First-principles data

ωB97M-V//ωB97X-D3(BJ) run on gaseous Si(OMe)2(O2CH), name: (formato)dimethoxosilicon (remark: not checked against measurements) finished: adiabatic ionization energy = 5.92 eV
r²SCAN-D4//ωB97X-D3(BJ) run on gaseous WI3, name: tungsten triiodide (remark: not checked against measurements; a ground state's spin is unsure) finished: adiabatic ionization energy = 7.47 eV
ωB97M-V//ωB97X-D3(BJ) run on gaseous ZnMe(CH2SiMe3), name: methyl(trimethylsilylmethyl)zinc (remark: not checked against measurements) finished: adiabatic ionization energy = 8.43 eV
r²SCAN-D4//ωB97X-D3(BJ) run on gaseous MoCp2Br, name: bromobis(cyclopentadienyl)molybdenum (remark: not checked against measurements; a ground state's spin is unsure) finished: adiabatic ionization energy = 6.24 eV
ωB97M-V//ωB97X-D3(BJ) run on gaseous CH3CHNHC(CH3)NCH(CH3)2 (remark: not checked against measurements) finished: adiabatic ionization energy = 5.48 eV
PBE0-D3(BJ)//ωB97X-D3(BJ) run on gaseous In(NEtMe)2, name: bis(ethylmethylamido)indium (remark: not checked against measurements; the ion is at best metastable) finished: adiabatic ionization energy = 6.03 eV
ωB97M-V//ωB97X-D3(BJ) run on gaseous ZnEt(py), name: ethyl(pyridine)zinc (remark: not checked against measurements) finished: adiabatic ionization energy = 4.67 eV
r²SCAN-D4//ωB97X-D3(BJ) run on gaseous HMe-amd, name: N,N'-dimethylacetamidine finished: adiabatic ionization energy = 7.59 eV
B2GP-PLYP-D3(BJ)//ωB97X-D3(BJ) run on gaseous TiF2Cl2, name: dichlorodifluorotitanium (remark: not checked against measurements) finished: adiabatic ionization energy = 11.61 eV, vertical electron affinity = 1.64 eV, adiabatic electron affinity = 2.39 eV, anion vertical detachment energy = 2.99 eV
CCSD(T)//ωB97X-D3(BJ) run on gaseous GaMe2Cl, name: chlorodimethylgallium (remark: not checked against measurements) finished: adiabatic ionization energy = 9.48 eV, adiabatic electron affinity = 0.43 eV, anion vertical detachment energy = 1.46 eV
ωB97M-V//ωB97X-D3(BJ) run on gaseous SiHBrI, name: bromoiodosilyl radical finished: adiabatic ionization energy = 7.44 eV
CCSD(T)//ωB97X-D3(BJ) run on gaseous SF3Br, name: bromotrifluorosulfur finished: adiabatic ionization energy = 9.65 eV